DFT results

[r2SCAN+SOC] triclinic ZnAl2SeTe3 (P1), uniaxial [001] strain of -2.25%, laterally clamped: computed Eg = 1.90 eV
[r2SCAN0] tetragonal MgGeAs2 (I-42d): computed Eg = 2.53 eV
[optB88-vdW] rhombohedral Ga2Se2Te (R3m): computed Eg = 0.00 eV
[PBEsol] MgZn2F6 (P-31m), at 4 GPa: computed Eg = 4.50 eV
[r2SCAN50] triclinic TeSe3O (P1): computed Eg = 4.46 eV
[PBE0] monoclinic cesium bromide (CsBr2) (C2/m): computed Eg = 3.94 eV
[r2SCAN] Lu2In2S (R-3m): computed Eg = 0.00 eV
[HSE06] tetragonal AuInSn2 intermetallic (P4/mmm): computed Eg = 0.00 eV
[HSE06] Ag2CuIn (Imm2): computed Eg = 0.00 eV
[PBEsol+DMFT] rhombohedral manganese calcium selenide (MnCaSe2) (R-3m) (remark: not the ground state): computed Eg = 2.72 eV
[r2SCAN50] orthorhombic Mn2OSe (Fdd2): computed Eg = 5.05 eV
[LDA] Ti4RuCu (P4/mmm), on the lattice of Ti4RuAg: computed Eg = 0.00 eV
[HSE12+SOC] monoclinic yttrium silicide (YSi2) (C2/m): computed Eg = 0.00 eV; vs measured: YSi2 (phase not stated): band gap = 0 eV (metallic, no gap)
[AM05] ScAgSn (P-6m2), on the lattice of ScAgGa: computed Eg = 0.00 eV
[HSE06] tetragonal WNi2Ag intermetallic (P4/mmm): computed Eg = 0.00 eV
[HSE12s] trigonal PtPd2 intermetallic (P-3m1), (0001) biaxial strain, ε = +3%: computed Eg = 0.00 eV
[r2SCAN] alpha-CaF2, under +3.38% shear between [001] and [110]: computed Eg = 8.03 eV; vs measured: unstrained CaF2 (fluorite, Fm-3m): band gap = 12.0 eV
[HSE06] ScAl3N4 (R3m), +1.5% biaxial strain in the (0001) plane, other dimensions held: computed Eg = 4.17 eV
[HSE06] Ga5In3N8 (P3m1): computed Eg = 1.44 eV
[PBEsol] cubic lithium scandium iridium phosphide (LiScIrP) (F-43m): computed Eg = 0.26 eV
[rev-vdW-DF2] orthorhombic ScHfIr2 intermetallic (Cmmm): computed Eg = 0.00 eV
[GW (G0W0 from HSE06)] rhombohedral thallium copper indium chloride (TlCu2InCl6) (R-3): computed Eg = 3.52 eV
[HSE06] trigonal silver tin gallium fluoride (AgSnGaF6) (P312): computed Eg = 4.18 eV
[HSE06] rutile MoO2 (P4_2/mnm), under +1.2% shear between [110] and [001]: computed Eg = 0.00 eV